DFT results

At the G0W0@r2SCAN, before the exciton level, Hf15SiO32 (space group P1) shows a calculated band gap by G0W0, before the exciton of 6.35 eV.